DFT results

Q: What does DFT (LDA) give for VNbIr2O8 (space group #47)?
A: The net spin moment is 0.1 μB per atom.

Q: What does HSEsol give for Ni3Fe8Co (space group #10)?
A: The net spin moment is 2.4 μB per atom.

Q: What does DFT-PBEsol give for NiCo2Ir12 (space group #87) ((001) in-plane biaxial strain of +0.8%)?
A: The net spin moment is 0.2 μB per atom.

Q: What does DFT-PBEsol give for MnMg7O8 (space group #123) (+1% uniaxial deformation along [110], cell otherwise fixed)?
A: The net spin moment is 0.3 μB per atom.

Q: What does DFT-PBEsol give for Ag5CrP (space group #123) (remark: not the ground state)?
A: The net spin moment is 0.6 μB per atom.

Q: What does hybrid DFT (HSE06) give for Ni5Co5Fe2 (space group #12) ((010) in-plane biaxial strain of -0.5%)?
A: The net spin moment is 1.6 μB per atom.

Q: What does DFT (r2SCAN) give for Ni4CaSrF12 (space group #12) ((001) plane strained biaxially by +2%, remaining dimensions unchanged)?
A: The net spin moment is 0.4 μB per atom.

Q: What does DFT-PBEsol give for Pd5MnSi (space group #123) ((001) in-plane biaxial strain of +3.6%)?
A: The net spin moment is 0.6 μB per atom.

Task: estimate the DFT-PBEsol result for ZnPd6Cr (space group #123) (magnetic ordering: 120° spiral).
Answer: net spin moment 0.0 μB per atom

Task: estimate the MGGAC result for Ag3Pt4Ir (space group #156) (remark: doubtful).
Answer: net spin moment 0.2 μB per atom

Task: estimate the DFT-PBEsol result for PuNaKCl6 (space group #8).
Answer: net spin moment 0.4 μB per atom

Q: What does DFT-PBEsol give for IrRuNb2O8 (space group #44) ((001) in-plane biaxial strain of +1%)?
A: The net spin moment is 0.1 μB per atom.

Q: What does DFT (r2SCAN) give for Al11Cr4 (space group #2)?
A: The net spin moment is 0.3 μB per atom.

Task: estimate the DFT (r2SCAN) result for MoGd2O6 (space group #121).
Answer: net spin moment 1.6 μB per atom

Task: estimate the hybrid DFT (HSE06) result for Co3Pd2Ni3 (space group P3m1).
Answer: net spin moment 1.1 μB per atom

Task: estimate the TM result for VW3S7Te (space group #156) (FM ordering).
Answer: net spin moment 0.1 μB per atom